Calculated properties

ωB97X-D3(BJ) predicts that gaseous FeCpCl(CO)2⁺ (doublet, cation of: dicarbonylchloro(cyclopentadienyl)iron) has a Hirshfeld ρs(Cl) of 0.15 and a ρ_spin per CO ligand (Hirshfeld) of -0.01.

ωB97X-D3(BJ) predicts that gaseous SiF2ClBr⁻ (doublet, anion of: bromochlorodifluorosilane) has a Hirshfeld ρs(Cl) of 0.18 and a Hirshfeld ρs(Br) of 0.24.

ωB97X-D3(BJ) predicts that gaseous SiHClBr2⁻ (doublet, anion of: dibromochlorosilane) has a Hirshfeld ρs(Cl) of 0.06 and a Hirshfeld Nα − Nβ for each Br atom of 0.20.

ωB97X-D3(BJ) gives gaseous SiF2ClBr⁺ (doublet, cation of: bromochlorodifluorosilane) a Hirshfeld ρs(Cl) of 0.24 and a Hirshfeld ρs(Br) of 0.75.

ωB97X-D3(BJ) gives gaseous MoOCl(OH) (name: chloro(hydroxo)oxomolybdenum) a Hirshfeld ρs(Cl) of 0.11 and a Hirshfeld spin population of the OH ligand of 0.08.

ωB97X-D3(BJ) gives gaseous SiOCl(OH)⁻ (doublet, anion of: chloro(hydroxo)oxosilicon) a Hirshfeld ρs(Cl) of 0.12 and a Hirshfeld spin population of the OH ligand of 0.08.

ωB97X-D3(BJ) predicts that gaseous CH2ClI⁺ (doublet, cation of: chloroiodomethane) has a Hirshfeld ρs(Cl) of 0.24 and a Hirshfeld ρs(I) of 0.75.

ωB97X-D3(BJ) gives gaseous SiHClBr2⁺ (doublet, cation of: dibromochlorosilane) a Hirshfeld ρs(Cl) of 0.00 and a Hirshfeld Nα − Nβ for each Br atom of 0.50.